compound & symmetry & system & method & remark & isotropic ²⁷Al hyperfine coupling a [MHz] & axial ²⁷Al hyperfine coupling b (A∥ = a + 2b) [MHz] \\
\hline
alpha-Al2O3 & R-3c & Ga on Al's site next to a vacancy of O, charge +1, spin 1/2, about C1 symmetry, nucleus: Al with 5 O at 1.78 to 1.96 Å, 2.88 Å from the atom with the most spin & r2SCAN on HSE06 geometries & this charge is never the stable one; the isotropic part lacks core polarization & 12.5 & 3.80 \\
aluminum nitride & - & C at the N position complexed with C at the N position, charge -1, spin 1/2, about Cs symmetry, nucleus: Al with 3 N at 1.90 to 1.91 Å and 1 C at 1.96 Å, 4.71 Å from the atom with the most spin & HSE & the isotropic part lacks core polarization & 65.8 & 10.3 \\